First-principles data

- Al2 Cu2 Hf1 Ni2 V1 in P-4m2, tetragonal: r²SCAN + SOC orbital moment of Ni for c-axis magnetisation -0.002 μB, m$_{orb}$(Ni) for M ∥ b -0.004 μB
- Fe1 Nb1 Te2 in P2$_1$/c, monoclinic: r²SCAN + SOC iron orbital moment m$_{orb}$ for the [1 0 0.21] spin direction 0.077 μB, niobium orbital moment m$_{orb}$ for the [1 0 0.21] spin direction 0.007 μB, m$_{orb}$(Nb) for M ∥ b 0.000 μB
- Co6 Ni1 Pt5 in Immm, orthorhombic: r²SCAN + SOC m$_{orb}$(Ni) for M ∥ b 0.017 μB, m$_{orb}$(Ni) for M ∥ a 0.037 μB
- Co6 Fe6 Y1 in Immm, orthorhombic: r²SCAN + SOC m$_{orb}$(Y) for M ∥ b -0.014 μB, orbital moment of Y for c-axis magnetisation -0.014 μB
- Ca2MnPd9 in P4/mmm: r²SCAN + SOC orbital moment of Mn for c-axis magnetisation 0.013 μB, Mn orbital moment for magnetization along [110] 0.013 μB
- Ni1 Pt6 Ru1 in C2/m, monoclinic: r²SCAN + SOC nickel orbital moment m$_{orb}$ for the [0.44 0 1] spin direction 0.021 μB, ruthenium orbital moment m$_{orb}$ for the [0.44 0 1] spin direction 0.088 μB, m$_{orb}$(Ni) for M ∥ b 0.015 μB, m$_{orb}$(Ru) for M ∥ b 0.081 μB
- gadolinium dioxymonocyanamide in P-3m1, trigonal: r²SCAN + SOC m$_{orb}$(Gd) for M ∥ a 0.015 μB, gadolinium orbital moment m$_{orb}$ for the [0.50 1 0.83] spin direction 0.015 μB
- Mn1 Ni3 in Pmmm, orthorhombic: r²SCAN + SOC m$_{orb}$(Mn) for M ∥ a 0.016 μB, m$_{orb}$(Mn) for M ∥ b 0.013 μB
- Fe1 Nb2 Pd9 in P4/mmm, tetragonal: r²SCAN + SOC m$_{orb}$(Nb) for M ∥ b -0.003 μB, m$_{orb}$(Fe) for M ∥ b 0.074 μB, orbital moment of Fe for c-axis magnetisation 0.054 μB
- Mn1 Nb1 Te4 in P2/m, monoclinic: r²SCAN + SOC m$_{orb}$(Mn) for M ∥ b 0.054 μB, Mn orbital moment for magnetization along [403] 0.055 μB, Nb orbital moment for magnetization along [403] -0.019 μB
- Au6 In1 Mn2 in C2/m, monoclinic: r²SCAN + SOC manganese orbital moment m$_{orb}$ for the [1 0 −0.37] spin direction -0.005 μB, indium orbital moment m$_{orb}$ for the [1 0 −0.37] spin direction -0.001 μB, m$_{orb}$(Mn) for M ∥ b -0.007 μB, m$_{orb}$(In) for M ∥ b -0.002 μB
- Al5 Mn1 Y1 in P4/mmm, tetragonal: r²SCAN + SOC orbital moment of Mn for c-axis magnetisation 0.021 μB, m$_{orb}$(Mn) for M ∥ a 0.020 μB
- Mg5MnO6 in C2/m: r²SCAN + SOC m$_{orb}$(Mn) for M ∥ b 0.003 μB, manganese orbital moment m$_{orb}$ for the [1 0 0.03] spin direction 0.003 μB
- Co2 Fe1 Pt6 in C2/m, monoclinic: r²SCAN + SOC iron orbital moment m$_{orb}$ for the [1 0 −0.23] spin direction 0.061 μB, cobalt orbital moment m$_{orb}$ for the [1 0 −0.23] spin direction 0.062 μB, iron orbital moment m$_{orb}$ for the [0.47 0 1] spin direction 0.070 μB, cobalt orbital moment m$_{orb}$ for the [0.47 0 1] spin direction 0.058 μB
- Rb3MnBr5 in I4/mcm: r²SCAN + SOC orbital moment of Mn for c-axis magnetisation 0.012 μB, m$_{orb}$(Mn) for M ∥ a 0.014 μB
- Fe1 Pt6 Zr1 in P4/mmm, tetragonal: r²SCAN + SOC m$_{orb}$(Fe) for M ∥ a 0.044 μB, orbital moment of Fe for c-axis magnetisation 0.054 μB
- LaFeSi in P4/nmm: r²SCAN + SOC Fe orbital moment for magnetization along [110] 0.072 μB, orbital moment of Fe for c-axis magnetisation 0.060 μB
- Pd1 Si1 V1 in Pnma, orthorhombic: r²SCAN + SOC m$_{orb}$(V) for M ∥ b -0.005 μB, m$_{orb}$(Pd) for M ∥ b 0.003 μB, orbital moment of V for c-axis magnetisation -0.007 μB, orbital moment of Pd for c-axis magnetisation 0.001 μB
- As1 N1 V2 in P6$_3$/mmc, hexagonal: r²SCAN + SOC orbital moment of As for c-axis magnetisation 0.003 μB, m$_{orb}$(As) for M ∥ a 0.002 μB
- ThCr4Al8 in I4/mmm: r²SCAN + SOC orbital moment of Cr for c-axis magnetisation -0.002 μB, m$_{orb}$(Cr) for M ∥ a -0.014 μB
- Co2 Ga2 Sn1 in P-3m1, trigonal: r²SCAN + SOC cobalt orbital moment m$_{orb}$ for the [0.50 1 −0.47] spin direction 0.051 μB, cobalt orbital moment m$_{orb}$ for the [0.42 0.84 1] spin direction 0.045 μB
- Bi2 Mn1 O6 Sn1 in R3, rhombohedral: r²SCAN + SOC manganese orbital moment m$_{orb}$ for the [0.76 0.41 1] spin direction 0.002 μB, manganese orbital moment m$_{orb}$ for the [−0.11 1 0.01] spin direction 0.003 μB
- Ga1 Mn1 Ni4 in C2/m, monoclinic: r²SCAN + SOC Mn orbital moment for magnetization along [3 0 −1] 0.017 μB, manganese orbital moment m$_{orb}$ for the [0.55 0 1] spin direction 0.018 μB
- TlMgVBr6 in C2: r²SCAN + SOC vanadium orbital moment m$_{orb}$ for the [0.07 0 1] spin direction -0.026 μB
- Hg2 Mn1 Te3 in P3m1, trigonal: r²SCAN + SOC manganese orbital moment m$_{orb}$ for the [−0.17 −0.34 1] spin direction 0.026 μB, manganese orbital moment m$_{orb}$ for the [0.50 1 0.04] spin direction 0.020 μB
- Sr6MgRu2O12 in C2/m: r²SCAN + SOC Ru orbital moment for magnetization along [101] -0.013 μB, m$_{orb}$(Ru) for M ∥ b -0.013 μB
- MoFe2Pt9 in P4/mmm: r²SCAN + SOC orbital moment of Mo for c-axis magnetisation 0.026 μB, orbital moment of Fe for c-axis magnetisation 0.057 μB, m$_{orb}$(Mo) for M ∥ a 0.017 μB, m$_{orb}$(Fe) for M ∥ a 0.073 μB
- SrInMoF6 in P-31c: r²SCAN + SOC orbital moment of Mo for c-axis magnetisation -0.075 μB, Mo orbital moment for magnetization along [1 −1 0] -0.066 μB
- Fe3 Mn1 in P6$_3$/mmc, hexagonal: r²SCAN + SOC orbital moment of Mn for c-axis magnetisation 0.009 μB, orbital moment of Fe for c-axis magnetisation 0.058 μB, m$_{orb}$(Mn) for M ∥ a 0.010 μB, m$_{orb}$(Fe) for M ∥ a 0.056 μB
- BiFeO3 in R-3: r²SCAN + SOC iron orbital moment m$_{orb}$ for the [−0.01 1 0.17] spin direction 0.019 μB, oxygen orbital moment m$_{orb}$ for the [−0.01 1 0.17] spin direction -0.007 μB, iron orbital moment m$_{orb}$ for the [1 0.49 0.01] spin direction 0.014 μB
- MnBPO in Pmc21: r²SCAN + SOC m$_{orb}$(Mn) for M ∥ a 0.009 μB, orbital moment of Mn for c-axis magnetisation 0.004 μB
- Al1 Co1 Zr4 in P4/mcc, tetragonal: r²SCAN + SOC orbital moment of Zr for c-axis magnetisation -0.006 μB, orbital moment of Co for c-axis magnetisation 0.025 μB